Computed values

r²SCAN run on BaCu2CoSe4 (Ama2) finished: site moments (Cu) = -0.10 μB, site moments (Co) = 2.02 μB